* ZnPd4La in Cmmm, #65, -3% biaxial strain in the (100) plane: HSE06 lowest optical phonon at the zone centre (negative if imaginary) 52.92 cm⁻¹
* Al2Cs2As2S in C2/m, #12: PBEsol lowest optical phonon at the zone centre (negative if imaginary) 46.45 cm⁻¹, mean electronic relative permittivity 6.405, long-wavelength refractive index (mean over directions) 2.531
* V6Al2C in Immm: PBEsol lowest optical phonon at the zone centre (negative if imaginary) 79.95 cm⁻¹, electron-phonon coupling constant λ 0.308, electrons' mean free path at 300 K 3.834 nm
* CsClF in I4/mmm: PBEsol lowest optical phonon at the zone centre (negative if imaginary) 35.98 cm⁻¹, mean electronic relative permittivity 2.823, long-wavelength refractive index (mean over directions) 1.680, birefringence (extraordinary less ordinary index) 0.434
* ZnCuPtSr in R3m, #160, +2.4% uniaxial strain along [1-100], other dimensions held: PET-OMat-S (machine-learned potential) lowest optical phonon at the zone centre (negative if imaginary) 61.58 cm⁻¹
* Rb2YScSe4 in P2/m: PBEsol lowest optical phonon at the zone centre (negative if imaginary) 58.78 cm⁻¹, mean electronic relative permittivity 6.161, long-wavelength refractive index (mean over directions) 2.482
* LaHBrI in R3m, #160, at 2 GPa: rVV10 lowest optical phonon at the zone centre (negative if imaginary) 85.22 cm⁻¹
* AlGa3N3Sb in R3m, #160: PET-OMat-S (machine-learned potential) lowest optical phonon at the zone centre (negative if imaginary) 39.64 cm⁻¹
* NbYSe4 in C2/c, #15, +2% biaxial strain in the (010) plane, other dimensions held: r2SCAN lowest optical phonon at the zone centre (negative if imaginary) 59.31 cm⁻¹
* ordered Mg0.8Zn0.2O in I4/m, #87: LDA lowest optical phonon at the zone centre (negative if imaginary) 206.0 cm⁻¹
* HgPb5Te6 in C2/m, #12: PBEsol lowest optical phonon at the zone centre (negative if imaginary) 14.40 cm⁻¹
* MgCd4Hg3Se8 in P3m1: PET-MAD-S 1.6+D3(BJ) (machine-learned potential) lowest optical phonon at the zone centre (negative if imaginary) 15.06 cm⁻¹, mean lattice thermal conductivity at 300 K 1.011 W/(m K), lattice thermal conductivity across the c axis at 300 K 1.192 W/(m K), lattice thermal conductivity along the c axis at 300 K 0.650 W/(m K), mean lattice thermal conductivity at 300 K with a single isotope of each element 1.021 W/(m K)